Calculated properties

Within r2SCAN+rVV10, harmonic, ordered CaTe0.75S0.25 (#123) (element: S) is found to have a 1D u_rms(S) at 298 K (r2SCAN) of 0.119 Å.